Calculated properties

Q: What does optPBE-vdW give for the (110) surface of Fe8Zn (No. 139) (11.9 Å thick)?
A: The net moment is 2.2 μB/atom.